Hf2Au in I4/mmm by PBEsol → N(E) within ~0.2 eV of EF 0.363 states/eV per atom, average Fermi velocity 4.939 10⁵ m/s
TiSiC2 in R3m by r2SCAN0 → calculated VBM–CBM gap 2.96 eV
HfSn3Se6S2, sheet, +0.75% biaxial strain in its plane by PBE0@PBE → E_vac − E_CBM 5.36 eV
CoPd in Fd-3m by PBEsol → net magnetization 1.08 μB/atom; vs observed: CoPd (phase not stated): saturation moment per atom 1.16 μB